Computed values

Formula & Space group & Theory & Remark & Electronic density of states near the Fermi level (within about 0.2 eV) [states/eV per atom] \\
\hline
HfTi2Ta2N5 & R-3m & BEEF-vdW & doubtful & 0.391 \\
MoPt5 & P-62m & GGA-PBEsol & - & 1.202 \\